Calculated properties

1. rhombohedral NaBiS2 [R-3m]: DFT-PBEsol a-axis lattice constant 4.013 Å, c-axis length 20.16 Å, D_calc 5.246 g/cc, nearest-neighbor distance averaged over all atoms 2.841 Å, d_min(Na–first shell) 2.906 Å, longest Na bond length in the first coordination shell 2.906 Å
2. monoclinic Mg3Zn5O8 [Pm], (001)-plane biaxial strain: -1%: DFT-PBE a-axis lattice constant 5.527 Å, b 6.514 Å, c-axis length 5.678 Å, D_calc 4.288 g/cc, nearest-neighbor distance averaged over all atoms 1.963 Å, d_min(Mg–first shell) 1.957 Å
3. tetragonal Ca2BiTaO6 [I4/m]: DFT (LDA) a-axis lattice constant 5.696 Å, c-axis length 8.341 Å, D_calc 6.947 g/cc, nearest-neighbor distance averaged over all atoms 2.088 Å, d_min(O–first shell) 1.948 Å, longest O bond length in the first coordination shell 1.975 Å
4. LaVO3 [R-3c]: DFT-PBEsol a-axis lattice constant 5.536 Å, c-axis length 13.21 Å, D_calc 6.756 g/cc, nearest-neighbor distance averaged over all atoms 2.060 Å, d_min(V–first shell) 1.975 Å, longest V bond length in the first coordination shell 1.975 Å
5. hexagonal BaTiO3, -2% strain applied along the [1-100] axis: DFT-PBE a-axis lattice constant 5.685 Å, c-axis length 14.10 Å, D_calc 5.811 g/cc, nearest-neighbor distance averaged over all atoms 2.140 Å, d_min(Ti–first shell) 1.951 Å, longest Ti bond length in the first coordination shell 2.011 Å [observed: unstrained BaTiO3 (hexagonal, P63/mmc): a = 5.735, c = 14.05 Å, density 5.8 g/cm³]
6. In3GaSe4, atomically thin sheet, +2.4% in-plane uniaxial strain perpendicular to the shortest lattice vector: DFT-PBE a-axis lattice constant 3.978 Å, b 7.111 Å, nearest-neighbor distance averaged over all atoms 2.617 Å, separation of the outermost nuclei along the surface normal 5.313 Å, d_min(Se–first shell) 2.531 Å, longest Se bond length in the first coordination shell 2.727 Å
7. hexagonal Sc2InGaO6 [P-6m2], under 3 GPa: DFT-PBEsol a-axis lattice constant 3.387 Å, c-axis length 11.78 Å, D_calc 5.258 g/cc, nearest-neighbor distance averaged over all atoms 2.017 Å, d_min(O–first shell) 1.900 Å, longest O bond length in the first coordination shell 2.170 Å
8. tetragonal KBiZr2O6 [P4/mmm]: DFT-PBEsol a-axis lattice constant 4.107 Å, c-axis length 8.254 Å, D_calc 6.279 g/cc, nearest-neighbor distance averaged over all atoms 2.217 Å
9. Sr3Zr2NbO9 [P-3m1]: DFT-PBE a-axis lattice constant 5.849 Å, c-axis length 7.159 Å, D_calc 5.341 g/cc, nearest-neighbor distance averaged over all atoms 2.220 Å, longest Sr bond length in the first coordination shell 2.934 Å
10. trigonal CdZnSSe [P3m1], -2.4% strain applied along the [0001] axis: DFT (LDA) a-axis lattice constant 4.032 Å, c-axis length 19.31 Å, D_calc 5.293 g/cc, nearest-neighbor distance averaged over all atoms 2.393 Å, d_min(Zn–first shell) 2.282 Å, longest Zn bond length in the first coordination shell 2.439 Å
11. monoclinic WRe2SnTe8 [Pm], under 8 GPa: PBE+D3(BJ) a-axis lattice constant 6.235 Å, b 3.304 Å, c-axis length 13.16 Å, D_calc 10.45 g/cc, nearest-neighbor distance averaged over all atoms 2.725 Å, d_min(Sn–first shell) 2.830 Å
12. monoclinic Nb2TiWO8 [Cm], -0.75% strain applied along the [001] axis: DFT-r2SCAN a-axis lattice constant 12.51 Å, b 3.992 Å, c-axis length 6.328 Å, D_calc 5.989 g/cc, nearest-neighbor distance averaged over all atoms 1.914 Å, d_min(Ti–first shell) 1.823 Å
13. tetragonal BaCuHfO4 [I4mm], under 8 GPa: DFT-PBEsol a-axis lattice constant 3.730 Å, c-axis length 12.60 Å, D_calc 8.399 g/cc, nearest-neighbor distance averaged over all atoms 2.052 Å, mean bond length between the Hf site and its 4 nearest neighbours 2.079 Å
14. NaNbO2S [P4/mmm], at 15 GPa: DFT-PBEsol a-axis lattice constant 3.821 Å, c-axis length 4.768 Å, D_calc 4.292 g/cc, nearest-neighbor distance averaged over all atoms 2.164 Å, d_min(Na–first shell) 2.702 Å, longest Na bond length in the first coordination shell 2.702 Å
15. orthorhombic Si2CGe [Pmn21], (001)-plane biaxial strain: +1.5%: DFT-PBEsol a-axis lattice constant 3.429 Å, b 7.284 Å, c-axis length 4.814 Å, D_calc 3.890 g/cc, nearest-neighbor distance averaged over all atoms 2.027 Å, d_min(C–first shell) 1.922 Å
16. trigonal Bi2TeSe [P3m1], (0001)-plane biaxial strain: +0.75%: PBE+D3(BJ) a-axis lattice constant 4.351 Å, c-axis length 22.93 Å, D_calc 8.276 g/cc, nearest-neighbor distance averaged over all atoms 3.022 Å, d_min(Bi–first shell) 2.913 Å, longest Bi bond length in the first coordination shell 3.394 Å
17. orthorhombic VFe6Co5 [Cmmm]: DFT-PBE (remark: doubtful) a-axis lattice constant 5.686 Å, b 17.07 Å, c-axis length 2.891 Å, D_calc 8.057 g/cc, nearest-neighbor distance averaged over all atoms 2.472 Å, d_min(Co–first shell) 2.467 Å
18. Ge2SiC [P-6m2]: rev-vdW-DF2 a-axis lattice constant 3.693 Å, c-axis length 6.813 Å, D_calc 3.826 g/cc, nearest-neighbor distance averaged over all atoms 2.132 Å
19. hexagonal TiMn2 [P63/mmc]: DFT-PBEsol a-axis lattice constant 4.674 Å, c-axis length 7.715 Å, D_calc 7.177 g/cc, nearest-neighbor distance averaged over all atoms 2.441 Å [observed: a = 4.826, c = 7.924 Å (MgZn2 type (C14))]
20. orthorhombic AlB3N4 [Imm2]: PBE+D3(BJ) a-axis lattice constant 2.641 Å, c-axis length 4.715 Å, D_calc 2.452 g/cc, nearest-neighbor distance averaged over all atoms 1.500 Å
21. α-Sn2P2O7: DFT-PBEsol a-axis lattice constant 5.204 Å, b 9.708 Å, c-axis length 7.254 Å, D_calc 4.105 g/cc, nearest-neighbor distance averaged over all atoms 1.640 Å, β angle of the conventional unit cell 114.7 degrees [observed: Sn2P2O7 (amorphous): density 4.009 g/cm³ (288.6 K)]
22. Co3NiSi8 [I4/mmm], +2.25% biaxial strain in the (001) plane: DFT-PBEsol a-axis lattice constant 5.458 Å, c-axis length 10.40 Å, D_calc 4.936 g/cc, nearest-neighbor distance averaged over all atoms 2.319 Å, d_min(Co–first shell) 2.316 Å, longest Co bond length in the first coordination shell 2.321 Å
23. trigonal TiNbAlC [P-3m1], +2.4% strain applied along the [1-100] axis: DFT (LDA) a-axis lattice constant 3.098 Å, c-axis length 13.56 Å, D_calc 5.372 g/cc, nearest-neighbor distance averaged over all atoms 2.298 Å, d_min(Nb–first shell) 2.150 Å, longest Nb bond length in the first coordination shell 2.170 Å
24. hexagonal Ba3BVO7 [P63mc]: PBE+U a-axis lattice constant 5.603 Å, c-axis length 15.29 Å
25. NiAs-type NiBi [P63/mmc], -1% strain applied along the [0001] axis: DFT-r2SCAN a-axis lattice constant 4.138 Å, c-axis length 5.179 Å, D_calc 11.58 g/cc, nearest-neighbor distance averaged over all atoms 2.653 Å, d_min(Ni–first shell) 2.590 Å, longest Ni bond length in the first coordination shell 2.717 Å [observed: unstrained NiBi (anti-NiAs type, P63/mmc): a = 4.07, c = 5.33 Å (298 K)]
26. trigonal SnSi5 [P3m1]: DFT-r2SCAN a-axis lattice constant 3.976 Å, c-axis length 9.780 Å, D_calc 3.214 g/cc, nearest-neighbor distance averaged over all atoms 2.386 Å, d_min(Si–first shell) 2.340 Å, longest Si bond length in the first coordination shell 2.596 Å
27. CoCu4Si3 [P-31m]: DFT-PBE a-axis lattice constant 6.888 Å, c-axis length 4.860 Å
28. rhombohedral Si2GeSn [R3m], -1% strain applied along the [11-20] axis: DFT-PBE a-axis lattice constant 4.109 Å, c-axis length 20.36 Å, D_calc 4.168 g/cc, nearest-neighbor distance averaged over all atoms 2.469 Å, d_min(Ge–first shell) 2.413 Å, longest Ge bond length in the first coordination shell 2.588 Å
29. WNb3S7Se [P3m1], -0.5% biaxial strain in the (0001) plane: PBE+D3(BJ) a-axis lattice constant 3.259 Å, c-axis length 24.17 Å, D_calc 5.721 g/cc, nearest-neighbor distance averaged over all atoms 2.457 Å, d_min(S–first shell) 2.429 Å, longest S bond length in the first coordination shell 2.458 Å
30. rhombohedral GdCu3Ga7 [R-3c]: PBE+U a-axis lattice constant 7.937 Å, c-axis length 20.39 Å
31. rhombohedral MoCoAl10 [R-3]: DFT (LDA) a-axis lattice constant 4.850 Å, c-axis length 25.67 Å, D_calc 4.045 g/cc, nearest-neighbor distance averaged over all atoms 2.639 Å, d_min(Mo–first shell) 2.696 Å, longest Mo bond length in the first coordination shell 2.800 Å
32. triclinic Ga3Al3AsP5 [P1]: DFT-PBE a-axis lattice constant 5.545 Å, b 6.786 Å, c-axis length 7.839 Å, D_calc 3.378 g/cc, nearest-neighbor distance averaged over all atoms 2.389 Å, d_min(Al–first shell) 2.380 Å